Simulation summary

rev-vdW-DF2 gives CCHC(O)CHCCHC(ads) → CCHCCHCO(ads) + CHC(ads) on Ru(0001) a breaking C–C bond length in the transition state of 2.10 Å, a ν‡ (magnitude of the imaginary frequency, fixed slab) of 341 1/cm, a Q_ads^TS (Bader, net) of -1.80 e and a zero-point energy correction to the forward activation energy of -0.10 eV.